{"formula": "Nb2PtSi2 (niobium platinum silicide)", "sg": "C2/m", "case": "neutral O interstitial (O_i), 30-atom supercell", "xc": "DFT-r2SCAN", "remark": "doubtful: the average over energy may be far from the value at the Fermi level itself, and can even change the other way", "density of states within about 0.4 eV of the Fermi energy [states/eV per atom]": 0.412}
{"formula": "KLaTi2O6", "sg": "Imm2", "case": "neutral La vacancy, 40-atom cell", "xc": "r²SCAN+rVV10", "net spin magnetisation per cell [μ_B]": 3, "largest atomic spin magnetic moment [μ_B]": 0.209}
{"formula": "B2 VRu", "sg": "Pm-3m", "case": "Ge substituting for V, 1 in 16", "xc": "r²SCAN+D3(BJ)-ATM", "remark": "doubtful", "density of states within about 0.4 eV of the Fermi energy [states/eV per atom]": 0.910, "spin polarization near EF [%]": 54.38, "net spin magnetisation per cell [μ_B]": 9.965, "largest atomic spin magnetic moment [μ_B]": 1.078}
{"formula": "Zn2HfSnO6 (zinc hafnium tin oxide)", "sg": "P21/c", "xc": "MACE-MPA-0 (machine-learned potential)", "G_Hill [GPa]": 83.05, "E_Hill [GPa]": 215.4, "Γ-point frequency of the computational cell's topmost phonon branch [1/cm]": 703.7, "VRH Poisson's ratio": 0.297, "polycrystalline P-wave velocity [km/s]": 6.167, "aggregate shear-wave velocity VS [km/s]": 3.314}